1. PbSrBrCl3 (space group Pmm2): AM05 (remark: doubtful: the cell and its end members may not have kept one structure) enthalpy of mixing ΔH_mix from the P4/mmm end members SrPbCl4 and SrPbBr4 8.307 meV/atom
2. PbSrBr2Cl2 (space group P-4m2): r²SCAN+rVV10 (remark: doubtful: the cell and its end members may not have kept one structure) enthalpy of mixing ΔH_mix from the P4/mmm end members SrPbCl4 and SrPbBr4 10.12 meV/atom